Computed values

crystal  symmetry  case  theory  remark  result
LaCeO2Te  I4mm  -  PBE  -  spin polarisation near the Fermi level 99.91 %; largest spin moment on one atom 0.873 μB
MgZnTe2(11-20) surface  P3m1  t_film = 11.2 Å  PW91  doubtful: it includes the strain energy of another functional's geometry  surface energy 0.29 J/m2
CuHg3S4  Pmm2  -  PBEsol  -  density of states within about 0.4 eV of the Fermi level 0.373 states/eV per atom
Hf5NbC6  C2/m  -  PET-MAD-S 1.6 (machine-learned potential)  -  energy of formation -1.07 eV/atom